First-principles data

compound; symmetry; system; method; remark; specific surface energy [J m-2]
Mo3Ni2Si3; Cmcm; (131) slab, without spin polarization; r2SCAN meta-GGA; -; 1.85
orthorhombic PtGe; -; (101) slab; r2SCAN meta-GGA; -; 1.16
Ca3Al2Si3O12; Ia-3d; (110) slab; r2SCAN meta-GGA; -; 1.66
Be3SiB2; Pn-3m; (111) slab; r2SCAN meta-GGA; -; 1.36
MgTe; P4_2/mnm; (100) slab; r2SCAN+rVV10; -; 0.35
ZrNb3Cr2Mn6; Cm; (101) slab; r2SCAN meta-GGA; -; 2.36
Ni2FeSn; Fm-3m; (111) surface; r2SCAN meta-GGA; -; 1.68
ZrNb3Fe8; P-3m1; (01-13) surface; r2SCAN meta-GGA; -; 2.63
Pt3AlO2; P3m1; (01-12) slab; r2SCAN meta-GGA; -; 1.57
CoPd5Ge2Si; Amm2; (131) slab; r2SCAN meta-GGA; -; 1.33
SbBr; P2_1/m; (20-1) slab; r2SCAN+rVV10; -; 0.14
LiNbN2; R-3m; (0001) slab; r2SCAN meta-GGA; -; 0.80
Li4MoO5; P-1; (1-10) slab; r2SCAN meta-GGA; -; 0.69
NaGaS2; I-42d; (102) slab; r2SCAN meta-GGA; -; 0.54
ThCr2Si2C; P4/mmm; (100) slab; r2SCAN meta-GGA; -; 1.83
CsZr3F13; R-3m; (10-14) slab; r2SCAN+rVV10; -; 0.35
LuCoC; P2_1/c; (100) slab, without spin polarization; DFT (PBEsol); -; 1.30
TaOI2Br; C2/m; (100) slab; r2SCAN+rVV10; -; 0.17
BaAu2Ge; I-42d; (101) slab; r2SCAN+rVV10; perhaps lowered by a distortion; 0.33
Ti2Al2C3O; P-3m1; (01-12) slab; r2SCAN meta-GGA; -; 1.23
ScAl3O6; R3; (01-15) slab; r2SCAN meta-GGA; -; 1.88
VWFe6; P-6m2; (21-30) slab; r2SCAN meta-GGA; -; 2.43
Hf3PtC2; P6_3/mmc; (0001) slab; r2SCAN meta-GGA; -; 1.75
Sr2CdO2I2; P2_1/c; (10-2) slab; r2SCAN+rVV10; -; 0.52